Formula; Symmetry; Functional; avg. distance from Se to its 7 NNs [Å]; avg. distance from S to its 7 NNs [Å]
Y4Ag4SeS3Te4; Cm; r2SCAN; 3.037; 2.999